{"compound": "pristine AlN (10-10) facet", "system": "surface Al atom (bonded to 3 N, and to Cl of the adsorbate; level with the adsorbate-free surface's top heavy atom) beside reacted SiH2Cl2 (split into ClH2Si (on Al and N) and Cl (on Al)), coverage 1.08 per nm²", "method": "r²SCAN+rVV10", "remark": "other products may be lower", "minimum Al–N bond length [Å]": 1.84, "largest bonded Al–N distance [Å]": 1.96, "Al(surface)-Cl(adsorbate) bond distance [Å]": 2.18}